Simulation summary

Formula	Symmetry	System	Theory	Remark	Maximum zone-center phonon frequency (no LO-TO splitting) [cm-1]
MoNi3	Pmmm	on the lattice of MoPt3	r2SCAN meta-GGA	without LO-TO splitting	148